Simulation summary

r²SCAN+rVV10 predicts that a Pca2_1 Hf0.5Zr0.5O2 (111) slab in vacuum (6 cation layers) (polar axis along c, alternating Hf/Zr layers, 2 OH⁻ added to the positive face and 2 H⁺ to the negative face per 1×2 cell (91 Å²)) (remark: not checked against measurements) has a surface stress along the cell's 7.14 Å edge (positive if tensile) of 5.43 N/m, a surface stress perpendicular to the cell's 7.14 Å edge (positive if tensile) of 2.99 N/m and a magnitude of the shear surface stress along the cell's 7.14 Å edge of 0.14 N/m.